First-principles data

crystal	symmetry	functional	shear modulus of elasticity [GPa]	tensile modulus [GPa]	Poisson ratio	crystallographic density D$_x$ [g/cm3]	hydrostatic bulk modulus [GPa]	universal elastic anisotropy (A$_U$)
lanthanum platinum silicide La$_4$Pt$_3$Si	#25	DFT-r2SCAN	19.7	54.7	0.39	9.44	81.7	0.98